Calculated properties

Crystal & Symmetry & Functional & Result \\
\hline
tetragonal MgMn$_4$Rh$_5$ & #123 & DFT-r2SCAN & electrons per atom (filled shells, Mn 3d) 5.5; band centre from the Fermi level (filled shells, Mn 3d) -2.64 eV; electrons per atom (filled shells, Rh 4d) 8.5; band centre from the Fermi level (filled shells, Rh 4d) -2.46 eV \\
orthorhombic CaCrO(AsO$_4$) & #19 & r2SCAN+U & field gradient Vzz (Ca) -5.50 ×10²¹ V/m²; field gradient's asymmetry (Ca) 0.28; quadrupole coupling size (Ca) 5.43 MHz; highest NQR line (Ca) 1.15 MHz; field gradient Vzz (Cr) -11.0 ×10²¹ V/m²; field gradient's asymmetry (Cr) 0.09 \\
tetragonal Ru$_2$GeSi & #123 & DFT-r2SCAN & mean interband ε2 from 800 to 2500 nm 13 \\
L21 GdAg$_2$In & - & DFT-r2SCAN & electrons per atom (filled shells, In 5s) 1.2; band centre from the Fermi level (filled shells, In 5s) -5.86 eV; electrons per atom (filled shells, In 5p) 2.6; band centre from the Fermi level (filled shells, In 5p) -2.33 eV \\
cubic Mg$_3$TiNi$_2$ & #227 & DFT-r2SCAN & absorption of a small sphere in water (400 to 700 nm) 11 μm²/μm³; absorption of a small sphere in water (700 to 1350 nm) 3.9 μm²/μm³ \\
triclinic BaCu$_2$SiSeS$_3$ & #1 & DFT-r2SCAN & electron mass (at 18° from a) 0.36 m_e; electron mass (at 15° from the normal to the ac plane) 0.41 m_e; electron mass (at 22° from the normal to the ab plane) 0.50 m_e \\
orthorhombic Sc$_6$Pd$_5$Si & #65 & DFT-r2SCAN & mean Bader charge (Sc) 1.59 e; mean Bader charge (Pd) -1.58 e; mean Bader charge (Si) -1.61 e \\
TiMo(PO4)3 & R3c & r2SCAN+U & largest spin moment within a sphere 0.56 μB; mean spin splitting in the top 1 eV of filled states 0.000 eV; mean spin splitting in the bottom 1 eV of empty states 0.006 eV; best other order less best altermagnet 0.1 meV per magnetic atom \\